According to LC-ωPBE + transition-state theory with a kT/h prefactor, a Ga dangling bond back-bonded to three N atoms near the Al2O3/Al0.25Ga0.75N(0001) interface (0.9 Å into the Al0.25Ga0.75N from interface 1, the Ga face, (0001), of Al0.25Ga0.75N against Al2O3, total charge 0, reaction: Ga• + HF → Ga-F + H) (remark: one path at one site in one model; the released atom ends up bonded, not free; not checked against measurements) has a log10 of the zero-point-corrected reverse rate per second (at 125 °C) of 4.8 and a log10 of the zero-point-corrected reverse rate per second (at 400 °C) of 8.4.
At the PBE0-D3(BJ) level, the gas-phase reaction IrO2 → Ir + O2 shows a magnitude of the transition state's imaginary frequency of 773 cm-1, a shortest Ir-O distance in the transition state (breaking bond) of 1.753 Å, a longest Ir-O distance in the transition state (breaking bond) of 1.946 Å and a O-O distance in the transition state (forming bond) of 1.76 Å.
At the rev-vdW-DF2 level, the band of the in-plane vibration of H bonded to three Mo (mixed with the up-and-down vibration of H bonded to three Mo; 4 modes per cell) at the reacting site after the step H2 → H* + H* (H2 dissociates at a bond to H) on clean (110) surface of molybdenum (cell area 1.1 nm²) (remark: such values missed their lab check in r2SCAN+rVV10; the product may have lower forms) shows a harmonic wavenumber (intensity-weighted mean) of 780 cm-1.
At the r2SCAN+rVV10 level, Ce-doped polar orthorhombic ZrO2 (Pca2₁) with Ce on 12.5% of cation sites ((111) film, ε_xx = ε_yy = -2%, single SQS cell (Zr28Ce4O64)) shows an effective coordination number of Ce of 6.8, a mean bond length of Ce of 2.263 Å, an effective coordination number of Zr of 6.7, a mean bond length of Zr of 2.137 Å, an effective coordination number of O of 3.4 and a mean bond length of O of 2.147 Å.
According to CCSD(T)//PBE0-D3(BJ), the gas-phase reaction Si(NHMe)(NMe2)3 → SiH(NMe2)3 + HN=CH2 (remark: not checked against measurements) has an activation enthalpy at 298 K (one step) of 331.7 kJ/mol.
According to PBE0-D3(BJ)//ωB97X-D3(BJ), the gas-phase dissociation AlCl2(OMe) → AlCl(OMe) + Cl (remark: not checked against measurements) has a bond dissociation energy at 0 K of 4.89 eV.
According to HSE06 on r2SCAN geometries, an O atom (neighbours Ga at 1.86 Å (which has 4 O), Zn at 1.94 Å (4 O), Ga at 2.03 Å (4 O); 2.26 Å from the defect) at an O vacancy holding two H (charge +1; as one H on metal and a hydroxyl; the missing O was bonded to 3 Ga; nearest metals Ga at 1.8 Å, Ga at 1.9 Å, Ga at 2.3 Å, Zn at 2.8 Å and Ga at 3.0 Å) in amorphous gallium-zinc oxide (5:1 Ga:Zn) (remark: not checked against measurements; a learned potential made the glass; this form is never the stable one in HSE06) has an isotropic ¹⁷O hyperfine coupling of -86.0 MHz, a principal ¹⁷O hyperfine value (smallest in size) of -72.0 MHz, a principal ¹⁷O hyperfine value (middle in size) of -73.0 MHz and a principal ¹⁷O hyperfine value (largest in size) of -112 MHz.
At the ωB97M-V on a saddle from the learned potential OrbMol-v2 level, the gas-phase oxidative addition Ru(Me-amd)2(CO) + H2 → RuH2(Me-amd)2(CO) (Me-amd: N,N'-dimethylacetamidinate) (remark: not checked against measurements; DFT didn't confirm this saddle) shows a transition-state electronic energy relative to the separated reactants (singlet path, step 2 of 2) of 64.6 kJ/mol.
At the DFT-HSE06 level, Fe on Si's site in alpha-quartz SiO2 (P3221) (net spin 3 μB at charge +1 and 4 μB at charge 0) (remark: such values missed their lab check) shows an effective phonon energy (charge +1, along the +1/0 configuration coordinate) of 34 meV, a relaxation energy (charge 0, from the geometry of charge +1) of 1.19 eV, a Huang Rhys factor (charge 0, from the geometry of charge +1) of 25, an effective phonon energy (charge 0, along the +1/0 configuration coordinate) of 38 meV and an emission width at 0 K (electron capture at charge +1) of 0.65 eV.
At the ωB97X-D3(BJ) level, gaseous GeH(NMe2)2⁺ (singlet, cation of: bis(dimethylamido)hydridogermanium) shows a Hirshfeld charge on the Ge atom of 0.65 e, a Hirshfeld charge on the lone H on the central Ge of 0.02 e and a Hirshfeld charge on each dimethylamido ligand of 0.16 e.
According to r2SCAN+rVV10//rev-vdW-DF2, the reaction Al(dmap)I2* → Al(dmap)I* + I* on Al/Ni-terminated NiAl(110) (dmap: 1-dimethylamino-2-propoxide) (remark: this method puts whole depositions too far uphill; a bond is so stretched that an adsorbate may be little more than its pieces) has a reaction energy (each species adsorbed separately) of -0.68 eV.
According to harmonic transition-state theory on rev-vdW-DF2, the reaction AlCpCl* → AlCl* + (Cp)* on Al-terminated θ-CuAl2(001) (remark: this method missed its lab check on barriers; no saddle was found on the path) has a log10 of the forward rate constant in s⁻¹ (200 °C) of 10.3, a log10 of the forward rate constant in s⁻¹ (300 °C) of 10.6, a log10 of the forward rate constant in s⁻¹ (400 °C) of 10.9 and a log10 of the backward rate constant in s⁻¹ (300 °C, per site at unit coverages) of 10.9.